Calculated properties

HCOOH(ads) → CHOH(ads) + O(ads) on Rh(211) at a CO precoverage of 9.4 nm⁻², A = 1.07 nm²
functional: RPBE//rev-vdW-DF2
remark: not checked against measurements
reaction energy (each species adsorbed separately): 1.53 eV

CH$_{3}$CH(CH$_{2}$)CH$_{3}$* → CH$_{3}$C(CH$_{2}$)CH$_{3}$* + H* step on a θ-CuAl$_{2}$(101) slab with mixed Al/Cu termination
functional: r²SCAN+rVV10//rev-vdW-DF2
remark: not checked against measurements
reaction energy (each species adsorbed separately): 0.52 eV

splitting of surface-bound OH into adsorbed hydrogen and oxygen atoms on Hf/N-terminated HfN(100)
functional: RPBE//rev-vdW-DF2
remark: not checked against measurements
reaction energy (each species adsorbed separately): -0.01 eV

CH$_{3}$C* → CH$_{2}$C* + H* on Al/Cu-terminated η2-CuAl(001) (axes b < c < a)
functional: rev-vdW-DF2
remark: not checked against measurements
reaction energy (each species adsorbed separately): 0.47 eV

reaction Ti(cyclo[CCHCHCHCH])(Cp)* → Ti(Cp)* + cyclo[CCHCHCHCH]* on N/Ti-terminated TiN(100)
functional: r²SCAN+rVV10//rev-vdW-DF2
remark: this method puts whole depositions too far uphill
reaction energy (each species adsorbed separately): 1.63 eV

H/Ge(110) surface, H-covered everywhere but the reaction site, reaction GeH3* + H* → GeH2* + H2(g) (elimination from an adsorbed fragment; the group's H leaves with the other site's H) at two bonded surface atoms (Ge-GeH3 and Ge-H), surface supercell of 1.36 nm²
functional: RPBE//r²SCAN+rVV10
remark: not checked against measurements
reaction energy (to the separated products, at the best site found): 1.19 eV

fluorinated monoclinic HfO2(-111), with 18.3 F per nm², ligand transfer F* + Al(CH3)3 → CH3* + AlF(CH3)2, which hands CH3 to a top Hf atom (originally bonded to 5 F and 3 O; already with 1 CH3 in place of as many F), 1.31 nm² cell
functional: ωB97M-V//r²SCAN+rVV10
remark: not checked against measurements; a surface atom is also pulled from its site; the starting surface has a lower form; the surface is metastable, as it has a lower form
reaction energy (from the separated reactants to the adsorbed products, before desorption): -1.44 eV

the reaction Al(N(CH3)2)2* + ZrCl4* → Al(N(CH3)2)2Cl* + ZrCl3* on Al-terminated D023-ZrAl3(110)
functional: r²SCAN+rVV10//rev-vdW-DF2
remark: this method puts whole depositions too far uphill
reaction energy (each species adsorbed separately): 0.41 eV

the reaction CH3CH(CH2)NC(CH2)NCH(CH3)CH3* → CH3CH(CH3)NC(CH2)NCH(CH2)CH2* + H* on Ni/Si-terminated NiSi(010) (axes b < a < c)
functional: rev-vdW-DF2
remark: not checked against measurements; the surface itself rearranges
reaction energy (each species adsorbed separately): 0.38 eV

surface reaction Al(CH$_{3}$)$_{3}$I(ads) + MoO$_{2}$I(ads) → Al(CH$_{3}$)$_{2}$I(ads) + MoO$_{2}$(CH$_{3}$)I(ads) on Mo(111)
functional: optB88-vdW//rev-vdW-DF2
remark: this method puts whole depositions too far uphill; a pose with a barely broken bond is lower
reaction energy (each species adsorbed separately): -1.08 eV

the reaction H2* → 2 H* on Ir(211) precovered with 2.2 hfac per nm², 1.82 nm² cell, hfac: hexafluoroacetylacetonate
functional: optB88-vdW//rev-vdW-DF2
remark: not checked against measurements; it may split as it lands
reaction energy (each species adsorbed separately): -0.74 eV

reaction AlCpI2* → AlI2* + (Cp)* on Al-terminated Ni2Al3(10-11)
functional: r²SCAN+rVV10//rev-vdW-DF2
remark: this method puts whole depositions too far uphill; an adsorbate's ring lies on the surface, and has nearly left its metal
reaction energy (each species adsorbed separately): -0.16 eV